Computed values

formula	space group	functional	volume per atom [A^3/atom]
Li3MnFe4O8	P1	DFT (r2SCAN)	11.2